{"compound": "monoclinic molybdenum(VI) dichloride dioxide (MoO2Cl2)", "space_group": "Cc", "system": "2D sheet, 1-layer slab", "method": "r2SCAN+rVV10", "electron affinity (EA) [eV]": 5.9}
{"compound": "TiTaAlC", "space_group": "P-6m2", "system": "V substituting for Ti, 1 in 8", "method": "HSE", "substitutional energy [eV]": 0.8}